Relaxed structures from a DFT study of Rh(cyclo[CCHCHCHCH]) adsorbed on Si-terminated MnP-type RhSi(011) (axes b < a < c) precovered with 15.2 Si per nm²

They can include metastable forms and reference structures, such as a clean host or a free molecule. Learned potentials proposed many of the starting structures, and made any amorphous part.

A slab (C5H4Rh49Si72), relaxed in rev-vdW-DF2 with the first 48 atoms held:
130
Lattice="13.2151 0 0 -5.5688 11.9845 0 0 0 27.5" pbc="T T F"
Si 12.645 1.027 6
Si 5.431 1.414 6
Si 7.949 4.023 6
Si 0.735 4.41 6
Si 3.253 7.019 6
Si 9.255 7.406 6
Si -1.443 10.016 6
Si 4.559 10.403 6
Rh 10.353 0.718 6.726
Rh 1.421 2.201 6.726
Rh 5.657 3.714 6.726
Rh 9.94 5.197 6.726
Rh 0.961 6.71 6.726
Rh 5.244 8.194 6.726
Rh -3.735 9.707 6.726
Rh 0.548 11.19 6.726
Rh 3.475 0.243 6.992
Rh 7.711 1.756 6.992
Rh -1.221 3.239 6.992
Rh 3.015 4.752 6.992
Rh 7.298 6.235 6.992
Rh -1.681 7.748 6.992
Rh 2.602 9.231 6.992
Rh 6.838 10.744 6.992
Si 3.701 2.543 7.718
Si 9.702 2.93 7.718
Si -0.995 5.539 7.718
Si 5.006 5.926 7.718
Si 7.524 8.535 7.718
Si 0.31 8.922 7.718
Si 2.828 11.531 7.718
Si -4.386 11.918 7.718
Si 0.161 2.173 8.795
Si 6.162 2.559 8.795
Si 8.68 5.169 8.795
Si 1.466 5.556 8.795
Si 3.984 8.165 8.795
Si -3.23 8.552 8.795
Si -0.712 11.161 8.795
Si 5.289 11.548 8.795
Rh 6.848 0.35 9.521
Rh 11.084 1.863 9.521
Rh 2.152 3.346 9.521
Rh 6.388 4.859 9.521
Rh -2.544 6.343 9.521
Rh 1.692 7.856 9.521
Rh 5.975 9.339 9.521
Rh -3.004 10.852 9.521
Rh 7.577 11.911 9.741
Rh 4.216 1.403 9.843
Rh 8.443 2.933 9.812
Rh -0.474 4.399 9.792
Rh 3.762 5.918 9.788
Rh 8.057 7.402 9.812
Rh -0.94 8.911 9.816
Rh 3.355 10.396 9.79
Si 9.084 0.745 10.465
Si 1.919 1.066 10.538
Si 4.423 3.714 10.501
Si 10.462 4.074 10.492
Si -0.286 6.692 10.525
Si 5.785 7.061 10.491
Si 8.255 9.726 10.462
Si 1.059 10.083 10.468
Si 11.653 0.783 11.544
Si 5.63 0.395 11.609
Si 0.941 3.375 11.588
Si 6.923 3.773 11.636
Si 9.423 6.355 11.617
Si 2.223 6.736 11.564
Si 4.786 9.346 11.597
Si -2.443 9.775 11.623
Rh 2.477 9.024 12.325
Rh 6.794 10.551 12.264
Rh -1.35 3.096 12.377
Rh 2.929 4.586 12.365
Rh 7.128 6.075 12.428
Rh -1.771 7.524 12.406
Rh 4.102 11.492 12.423
Rh 3.3 0.093 12.533
Rh 7.623 1.558 12.49
Rh 9.186 4.054 12.547
Rh 4.497 7.094 12.527
Rh 8.795 8.534 12.476
Rh -0.177 10.047 12.548
Rh 0.65 1.104 12.611
Rh 4.936 2.579 12.598
Rh 0.283 5.575 12.625
Si 1.894 11.213 13.243
Si 9.989 1.778 13.266
Si -2.1 5.327 13.269
Si 0.588 7.854 13.279
Si 6.507 8.353 13.316
Si -4.171 10.791 13.291
Si 2.634 2.353 13.351
Si 5.242 4.874 13.351
Si 3.515 8.251 14.355
Si 6.265 1.366 14.492
Si 12.247 1.979 14.523
Si 1.765 4.461 14.515
Si -0.757 11.429 14.469
Si 7.035 11.545 14.524
Si -0.536 4.245 14.791
Si 3.477 5.972 14.816
Si -2.099 7.638 14.844
Si 4.696 11.249 14.785
Si 8.344 2.476 14.946
Si 9.012 4.703 14.919
Si 7.115 5.984 14.87
Si 9.089 8.764 14.941
Si 2.752 0.358 14.995
Si -0.265 9.177 15.12
Si 4.713 2.891 15.16
Si 2.004 10.104 15.345
Si 6.944 8.164 15.612
Si 10.279 1.403 15.799
Si 2.512 2.552 15.911
Si -2.209 5.505 15.947
Si -4.365 10.886 15.925
Si 5.298 4.965 15.962
Rh 3.999 9.517 16.219
C 5.929 8.701 17.107
H 6.392 10.902 17.329
H 4.684 6.879 17.585
C 5.745 10.061 17.565
C 4.854 7.945 17.71
C 4.594 10.126 18.402
C 4.041 8.813 18.486
H 4.222 11.019 18.897
H 3.163 8.52 19.055

A slab (C5H4Rh49Si72), relaxed in rev-vdW-DF2 with the first 48 atoms held:
130
Lattice="13.2151 0 0 -5.5688 11.9845 0 0 0 27.5" pbc="T T F"
Si 12.645 1.027 6
Si 5.431 1.414 6
Si 7.949 4.023 6
Si 0.735 4.41 6
Si 3.253 7.019 6
Si 9.255 7.406 6
Si -1.443 10.016 6
Si 4.559 10.403 6
Rh 10.353 0.718 6.726
Rh 1.421 2.201 6.726
Rh 5.657 3.714 6.726
Rh 9.94 5.197 6.726
Rh 0.961 6.71 6.726
Rh 5.244 8.194 6.726
Rh -3.735 9.707 6.726
Rh 0.548 11.19 6.726
Rh 3.475 0.243 6.992
Rh 7.711 1.756 6.992
Rh -1.221 3.239 6.992
Rh 3.015 4.752 6.992
Rh 7.298 6.235 6.992
Rh -1.681 7.748 6.992
Rh 2.602 9.231 6.992
Rh 6.838 10.744 6.992
Si 3.701 2.543 7.718
Si 9.702 2.93 7.718
Si -0.995 5.539 7.718
Si 5.006 5.926 7.718
Si 7.524 8.535 7.718
Si 0.31 8.922 7.718
Si 2.828 11.531 7.718
Si -4.386 11.918 7.718
Si 0.161 2.173 8.795
Si 6.162 2.559 8.795
Si 8.68 5.169 8.795
Si 1.466 5.556 8.795
Si 3.984 8.165 8.795
Si -3.23 8.552 8.795
Si -0.712 11.161 8.795
Si 5.289 11.548 8.795
Rh 6.848 0.35 9.521
Rh 11.084 1.863 9.521
Rh 2.152 3.346 9.521
Rh 6.388 4.859 9.521
Rh -2.544 6.343 9.521
Rh 1.692 7.856 9.521
Rh 5.975 9.339 9.521
Rh -3.004 10.852 9.521
Rh 7.578 11.911 9.739
Rh 4.225 1.403 9.822
Rh 8.438 2.93 9.825
Rh -0.473 4.398 9.785
Rh 3.759 5.914 9.779
Rh 8.055 7.398 9.806
Rh -0.946 8.903 9.797
Rh 3.363 10.407 9.772
Si 1.063 10.089 10.445
Si 9.057 0.75 10.498
Si 1.921 1.072 10.529
Si 4.422 3.719 10.491
Si 10.463 4.078 10.498
Si -0.29 6.691 10.535
Si 5.778 7.054 10.509
Si 8.257 9.717 10.456
Si 11.653 0.781 11.539
Si 0.946 3.373 11.594
Si 9.432 6.352 11.623
Si 2.221 6.712 11.558
Si 4.785 9.334 11.595
Si -2.455 9.748 11.615
Si 5.665 0.396 11.65
Si 6.933 3.742 11.655
Rh 2.476 9.006 12.214
Rh 6.792 10.544 12.239
Rh -1.342 3.097 12.364
Rh 2.933 4.581 12.361
Rh 7.127 6.068 12.418
Rh -1.758 7.528 12.42
Rh 4.105 11.489 12.415
Rh 3.292 0.075 12.475
Rh 4.936 2.56 12.521
Rh 9.194 4.048 12.549
Rh 8.785 8.523 12.48
Rh -0.191 10.005 12.485
Rh 0.645 1.096 12.619
Rh 0.294 5.57 12.614
Rh 4.489 7.097 12.552
Rh 7.605 1.534 12.653
Si 10.01 1.769 13.265
Si 2.672 2.331 13.335
Si 5.257 4.845 13.319
Si -2.085 5.337 13.273
Si 0.628 7.855 13.307
Si 6.489 8.348 13.308
Si -4.179 10.781 13.282
Si 1.894 11.115 13.273
Si 3.351 8.351 14.348
Si -0.815 11.402 14.366
Si 12.287 1.987 14.506
Si 6.992 11.518 14.494
Si 1.846 4.425 14.551
Si -0.48 4.252 14.765
Si 3.529 5.994 14.753
Si 4.649 11.306 14.799
Si 8.383 2.539 14.878
Si 9.048 4.763 14.919
Si 7.115 5.996 14.869
Si -2.054 7.707 14.866
Si 2.726 0.353 14.976
Si 6.506 0.951 14.973
Si 4.921 2.73 15.013
Si 9.074 8.751 14.951
Si -0.165 9.214 15.109
Si 6.9 8.18 15.602
Si 1.878 10.655 15.642
Si 10.315 1.471 15.789
Si 2.708 2.546 15.898
Si 5.328 4.862 15.89
Si -2.153 5.533 15.92
Si -4.401 10.884 15.897
Rh 3.888 9.614 16.199
C 5.82 8.714 17.049
H 4.526 6.905 17.435
H 6.338 10.89 17.37
C 4.717 7.961 17.608
C 5.667 10.057 17.566
C 3.921 8.814 18.415
C 4.51 10.116 18.39
H 4.156 10.996 18.923
H 3.032 8.52 18.968

A slab (C5H4Rh49Si72), relaxed in rev-vdW-DF2 with the first 48 atoms held:
130
Lattice="13.2151 0 0 -5.5688 11.9845 0 0 0 27.5" pbc="T T F"
Si 12.645 1.027 6
Si 5.431 1.414 6
Si 7.949 4.023 6
Si 0.735 4.41 6
Si 3.253 7.019 6
Si 9.255 7.406 6
Si -1.443 10.016 6
Si 4.559 10.403 6
Rh 10.353 0.718 6.726
Rh 1.421 2.201 6.726
Rh 5.657 3.714 6.726
Rh 9.94 5.197 6.726
Rh 0.961 6.71 6.726
Rh 5.244 8.194 6.726
Rh -3.735 9.707 6.726
Rh 0.548 11.19 6.726
Rh 3.475 0.243 6.992
Rh 7.711 1.756 6.992
Rh -1.221 3.239 6.992
Rh 3.015 4.752 6.992
Rh 7.298 6.235 6.992
Rh -1.681 7.748 6.992
Rh 2.602 9.231 6.992
Rh 6.838 10.744 6.992
Si 3.701 2.543 7.718
Si 9.702 2.93 7.718
Si -0.995 5.539 7.718
Si 5.006 5.926 7.718
Si 7.524 8.535 7.718
Si 0.31 8.922 7.718
Si 2.828 11.531 7.718
Si -4.386 11.918 7.718
Si 0.161 2.173 8.795
Si 6.162 2.559 8.795
Si 8.68 5.169 8.795
Si 1.466 5.556 8.795
Si 3.984 8.165 8.795
Si -3.23 8.552 8.795
Si -0.712 11.161 8.795
Si 5.289 11.548 8.795
Rh 6.848 0.35 9.521
Rh 11.084 1.863 9.521
Rh 2.152 3.346 9.521
Rh 6.388 4.859 9.521
Rh -2.544 6.343 9.521
Rh 1.692 7.856 9.521
Rh 5.975 9.339 9.521
Rh -3.004 10.852 9.521
Rh 4.24 1.41 9.8
Rh 8.447 2.926 9.815
Rh -0.479 4.383 9.78
Rh 3.754 5.913 9.777
Rh 8.045 7.395 9.795
Rh -0.939 8.903 9.805
Rh 3.368 10.413 9.782
Rh 7.578 11.923 9.789
Si 1.946 1.091 10.444
Si 1.056 10.095 10.445
Si 9.095 0.736 10.496
Si 4.422 3.711 10.496
Si 10.47 4.061 10.5
Si -0.28 6.677 10.52
Si 5.752 7.064 10.501
Si 8.232 9.72 10.459
Si 5.66 0.368 11.621
Si 11.637 0.745 11.594
Si 0.931 3.356 11.595
Si 6.923 3.728 11.625
Si 9.42 6.335 11.6
Si 2.203 6.699 11.557
Si 4.773 9.344 11.613
Si -2.457 9.704 11.602
Rh 2.445 9.017 12.155
Rh 3.31 0.022 12.3
Rh 2.933 4.554 12.334
Rh 6.764 10.514 12.322
Rh -1.361 3.046 12.405
Rh 7.092 6.044 12.359
Rh -1.766 7.503 12.385
Rh 8.784 8.507 12.431
Rh 0.695 1.056 12.501
Rh 7.612 1.555 12.477
Rh 9.184 4.062 12.548
Rh -0.19 10.031 12.531
Rh 4.068 11.498 12.496
Rh 4.934 2.534 12.558
Rh 0.275 5.536 12.599
Rh 4.479 7.114 12.597
Si 9.98 1.782 13.264
Si 2.678 2.263 13.306
Si 5.214 4.846 13.308
Si -2.105 5.327 13.277
Si 0.571 7.84 13.307
Si 6.531 8.252 13.32
Si -4.237 10.84 13.31
Si 1.825 11.187 13.271
Si 2.939 8.169 14.286
Si -1.461 11.285 14.32
Si 1.785 4.519 14.516
Si -0.948 2.102 14.65
Si 6.485 1.29 14.716
Si -0.536 4.367 14.847
Si 3.507 6 14.813
Si 7.043 6.103 14.801
Si -2.065 7.644 14.818
Si 6.529 10.314 14.774
Si 8.428 2.6 14.939
Si 8.986 4.845 14.887
Si -4.059 8.817 14.867
Si 4.501 11.419 14.923
Si 1.09 0.99 14.965
Si 4.799 2.841 15.053
Rh 0.572 10.95 15.265
Si -0.053 8.644 15.443
Si 2.805 10.035 15.665
Si 2.538 2.637 15.834
Si 10.347 1.522 15.934
Si 7.05 8.232 15.917
Si 5.297 4.977 15.967
Si -2.272 5.577 15.978
Si -4.644 10.842 15.977
C 1.561 9.81 17.031
C 0.792 8.506 17.229
H 1.356 7.571 17.346
C 0.865 10.806 17.761
H 1.197 11.835 17.892
C -0.24 8.842 18.217
C -0.218 10.187 18.482
H -0.948 8.119 18.62
H -0.916 10.722 19.123

A slab (C5H4Rh49Si72), relaxed in rev-vdW-DF2 with the first 48 atoms held:
130
Lattice="13.2151 0 0 -5.5688 11.9845 0 0 0 27.5" pbc="T T F"
Si 12.645 1.027 6
Si 5.431 1.414 6
Si 7.949 4.023 6
Si 0.735 4.41 6
Si 3.253 7.019 6
Si 9.255 7.406 6
Si -1.443 10.016 6
Si 4.559 10.403 6
Rh 10.353 0.718 6.726
Rh 1.421 2.201 6.726
Rh 5.657 3.714 6.726
Rh 9.94 5.197 6.726
Rh 0.961 6.71 6.726
Rh 5.244 8.194 6.726
Rh -3.735 9.707 6.726
Rh 0.548 11.19 6.726
Rh 3.475 0.243 6.992
Rh 7.711 1.756 6.992
Rh -1.221 3.239 6.992
Rh 3.015 4.752 6.992
Rh 7.298 6.235 6.992
Rh -1.681 7.748 6.992
Rh 2.602 9.231 6.992
Rh 6.838 10.744 6.992
Si 3.701 2.543 7.718
Si 9.702 2.93 7.718
Si -0.995 5.539 7.718
Si 5.006 5.926 7.718
Si 7.524 8.535 7.718
Si 0.31 8.922 7.718
Si 2.828 11.531 7.718
Si -4.386 11.918 7.718
Si 0.161 2.173 8.795
Si 6.162 2.559 8.795
Si 8.68 5.169 8.795
Si 1.466 5.556 8.795
Si 3.984 8.165 8.795
Si -3.23 8.552 8.795
Si -0.712 11.161 8.795
Si 5.289 11.548 8.795
Rh 6.848 0.35 9.521
Rh 11.084 1.863 9.521
Rh 2.152 3.346 9.521
Rh 6.388 4.859 9.521
Rh -2.544 6.343 9.521
Rh 1.692 7.856 9.521
Rh 5.975 9.339 9.521
Rh -3.004 10.852 9.521
Rh 4.215 1.399 9.821
Rh 8.437 2.928 9.808
Rh -0.476 4.402 9.782
Rh 3.756 5.925 9.764
Rh 8.064 7.404 9.791
Rh -0.948 8.909 9.809
Rh 3.355 10.397 9.798
Rh 7.583 11.917 9.784
Si 5.789 7.062 10.429
Si 9.079 0.744 10.473
Si 1.935 1.065 10.521
Si 4.439 3.708 10.472
Si 10.454 4.085 10.48
Si 8.255 9.715 10.468
Si 1.06 10.061 10.496
Si -0.284 6.701 10.563
Si 5.601 0.378 11.6
Si 11.645 0.761 11.575
Si 0.912 3.38 11.569
Si 9.451 6.365 11.612
Si 2.197 6.773 11.592
Si 4.762 9.345 11.585
Si -2.462 9.764 11.644
Si 6.896 3.748 11.651
Rh 2.918 4.556 12.231
Rh -1.356 3.114 12.341
Rh 7.096 6.049 12.33
Rh 6.763 10.518 12.29
Rh 4.476 7.071 12.425
Rh 2.488 9.064 12.373
Rh 4.102 11.524 12.435
Rh 3.268 0.08 12.521
Rh 7.618 1.565 12.505
Rh 9.175 4.057 12.529
Rh -1.757 7.537 12.457
Rh 8.783 8.519 12.476
Rh 0.638 1.113 12.603
Rh 4.924 2.552 12.58
Rh -0.207 10.034 12.555
Rh 0.31 5.593 12.663
Si 1.791 11.248 13.185
Si 9.999 1.803 13.276
Si 2.627 2.398 13.309
Si 5.118 4.906 13.336
Si -2.103 5.331 13.262
Si 6.492 8.25 13.276
Si -4.28 10.813 13.314
Si 0.666 7.865 13.504
Si 1.88 4.672 14.421
Si 3.412 7.984 14.379
Si 6.244 1.363 14.506
Si -0.823 1.915 14.454
Si -0.872 11.486 14.471
Si -0.503 4.22 14.714
Si 7.033 6.143 14.749
Si 6.58 10.412 14.723
Si -2.284 7.622 14.827
Si 2.523 0.396 14.931
Si 8.351 2.523 14.936
Si 8.931 4.795 14.86
Si 4.504 11.413 14.897
Si 8.898 8.681 14.986
Si 4.705 2.932 15.136
Si -0.611 9.253 15.096
Si 2.575 10.107 15.08
Si 3.293 6.052 15.745
Si 10.395 1.545 15.838
Si 2.445 2.63 15.817
Si 5.373 4.978 15.945
Si -2.249 5.464 15.869
Si 6.684 8.233 15.857
Si -4.568 10.822 15.911
Rh 1.336 8.325 15.985
H 0.38 5.64 17.1
C 2.346 6.733 17.219
C 0.935 6.522 17.412
C 2.642 8.024 17.793
H 3.625 8.492 17.817
C 0.383 7.656 18.074
C 1.433 8.587 18.315
H -0.662 7.785 18.351
H 1.338 9.547 18.815

A slab (Rh48Si72), relaxed in rev-vdW-DF2 with the first 48 atoms held:
120
Lattice="13.2151 0 0 -5.5688 11.9845 0 0 0 27.5" pbc="T T F"
Si 12.645 1.027 6
Si 5.431 1.414 6
Si 7.949 4.023 6
Si 0.735 4.41 6
Si 3.253 7.019 6
Si 9.255 7.406 6
Si -1.443 10.016 6
Si 4.559 10.403 6
Rh 10.353 0.718 6.726
Rh 1.421 2.201 6.726
Rh 5.657 3.714 6.726
Rh 9.94 5.197 6.726
Rh 0.961 6.71 6.726
Rh 5.244 8.194 6.726
Rh -3.735 9.707 6.726
Rh 0.548 11.19 6.726
Rh 3.475 0.243 6.992
Rh 7.711 1.756 6.992
Rh -1.221 3.239 6.992
Rh 3.015 4.752 6.992
Rh 7.298 6.235 6.992
Rh -1.681 7.748 6.992
Rh 2.602 9.231 6.992
Rh 6.838 10.744 6.992
Si 3.701 2.543 7.718
Si 9.702 2.93 7.718
Si -0.995 5.539 7.718
Si 5.006 5.926 7.718
Si 7.524 8.535 7.718
Si 0.31 8.922 7.718
Si 2.828 11.531 7.718
Si -4.386 11.918 7.718
Si 0.161 2.173 8.795
Si 6.162 2.559 8.795
Si 8.68 5.169 8.795
Si 1.466 5.556 8.795
Si 3.984 8.165 8.795
Si -3.23 8.552 8.795
Si -0.712 11.161 8.795
Si 5.289 11.548 8.795
Rh 6.848 0.35 9.521
Rh 11.084 1.863 9.521
Rh 2.152 3.346 9.521
Rh 6.388 4.859 9.521
Rh -2.544 6.343 9.521
Rh 1.692 7.856 9.521
Rh 5.975 9.339 9.521
Rh -3.004 10.852 9.521
Rh 7.578 11.914 9.749
Rh 4.222 1.408 9.846
Rh 8.442 2.919 9.811
Rh -0.474 4.397 9.787
Rh 3.76 5.914 9.769
Rh 8.058 7.411 9.806
Rh -0.945 8.91 9.806
Rh 3.363 10.404 9.789
Si 1.057 10.092 10.44
Si 9.098 0.724 10.511
Si 1.931 1.06 10.545
Si 4.43 3.714 10.5
Si 10.46 4.077 10.481
Si -0.289 6.692 10.534
Si 5.771 7.075 10.488
Si 8.243 9.73 10.473
Si 5.647 0.405 11.615
Si 11.649 0.772 11.552
Si 0.939 3.37 11.588
Si 6.93 3.756 11.636
Si 9.443 6.366 11.606
Si 2.212 6.708 11.55
Si 4.806 9.357 11.607
Si -2.427 9.789 11.625
Rh 2.447 9.008 12.196
Rh -1.362 3.072 12.349
Rh 2.934 4.56 12.315
Rh 7.107 6.088 12.343
Rh 6.807 10.573 12.301
Rh -1.763 7.547 12.414
Rh 7.646 1.565 12.514
Rh 9.19 4.075 12.53
Rh 4.467 7.094 12.528
Rh 8.8 8.542 12.472
Rh -0.16 10.06 12.537
Rh 4.115 11.519 12.516
Rh 3.327 0.099 12.552
Rh 0.671 1.123 12.615
Rh 4.955 2.584 12.613
Rh 0.284 5.565 12.63
Si 1.853 11.204 13.249
Si 9.998 1.817 13.325
Si -2.095 5.342 13.276
Si 0.619 7.857 13.334
Si -4.139 10.793 13.306
Si 2.652 2.356 13.358
Si 5.242 4.907 13.367
Si 6.49 8.36 13.358
Si 3.249 8.222 14.274
Si 6.26 1.396 14.508
Si -0.921 2.104 14.535
Si 1.814 4.535 14.478
Si -0.653 11.356 14.53
Si 7.134 11.652 14.56
Si -0.494 4.367 14.841
Si 7.087 6.177 14.816
Si -2.323 7.684 14.797
Si 8.318 2.563 14.943
Si 8.935 4.802 14.865
Si 3.52 6.038 14.923
Si 4.843 11.57 14.884
Si 2.833 0.322 15.009
Si 8.83 8.752 14.975
Si -0.395 9.032 15.122
Si 4.726 2.962 15.185
Si 2.937 10.327 15.225
Si 6.618 8.308 15.732
Si 10.32 1.677 15.892
Si 2.507 2.557 15.886
Si -2.292 5.559 15.91
Si 5.374 5.05 16.002
Si -4.346 10.886 15.962
